the reactant complex of the gas-phase abstraction Ni(EtCp)2 + F → Ni(cyclo[C(CHCH3)CHCHCHCH])(EtCp) + HF, doublet | ωB97M-V//ωB97X-D3(BJ) (remark: not checked against measurements) | H − H(separated reactants) at 298 K: -204.0 kJ mol⁻¹
reactant complex of the gas-phase ligand exchange Co(tmeda)Cl2 + Zn(C2H5)2 → Co(tmeda)(C2H5)Cl + Zn(C2H5)Cl, quartet; tmeda: tetramethylethylenediamine | PBE0-D3(BJ)//ωB97X-D3(BJ) (remark: not checked against measurements) | H − H(separated reactants) at 298 K: -44.4 kJ mol⁻¹
reactant complex of the gas-phase oxidative addition TaHCp2 + N2H4 → TaH(NH2)2Cp2, spin triplet | PW6B95-D3(BJ)//ωB97X-D3(BJ) (remark: not checked against measurements; strong spin-orbit coupling is left out) | H − H(separated reactants) at 298 K: -20.3 kJ mol⁻¹
prereaction complex for gas-phase formation of Zr(PH$_{2}$)Cl$_{3}$ and HCl from ZrCl$_{4}$ and PH$_{3}$ by protonolysis, 2S+1 = 1 | ωB97M-V//ωB97X-D3(BJ) (remark: not checked against measurements) | H − H(separated reactants) at 298 K: -37.0 kJ mol⁻¹
product complex of the gas-phase protolysis Rh(hfac)(CO)2 + HI → RhI(CO)2 + Hhfac, singlet; Hhfac: hexafluoroacetylacetone (enol), hfac: hexafluoroacetylacetonate | PBE0-D3(BJ)//ωB97X-D3(BJ) (remark: not checked against measurements) | H − H(separated reactants) at 298 K: -37.7 kJ mol⁻¹
reactant complex of the gas-phase abstraction Ti(CH3)2Cp2 + OH → Ti(CH2)(CH3)Cp2 + H2O, 2S+1 = 2 | ωB97M-V//ωB97X-D3(BJ) (remark: not checked against measurements) | H − H(separated reactants) at 298 K: -10.8 kJ mol⁻¹
reactant complex of the gas-phase ligand exchange Cu(dmap)2 + SiH3N(CH3)2 → Cu(N(CH3)2)(dmap) + SiH3OCH(CH2N(CH3)2)(CH3), doublet; dmap: 1-dimethylamino-2-propoxide | PBE0-D3(BJ)//ωB97X-D3(BJ) (remark: not checked against measurements) | H − H(separated reactants) at 298 K: -24.1 kJ mol⁻¹
the reactant complex of the gas-phase ligand exchange Mo((CH3)3CN)2Cl2 + BH3 → MoH((CH3)3CN)2Cl + BH2Cl, singlet | ωB97M-V//ωB97X-D3(BJ) (remark: not checked against measurements) | H − H(separated reactants) at 298 K: -123.9 kJ mol⁻¹